Calculated properties

MACE-MPA-0 (machine-learned potential) predicts that the (001) surface of TiNiAl2 (Cmcm) (9.4 Å film) has an E_surf of 1.91 J/m^2.

PBEsol predicts that the (11-20) surface plane of RuIr2Si2 (P-3m1) (11.9 Å thin film) has an E_surf of 2.43 J/m^2.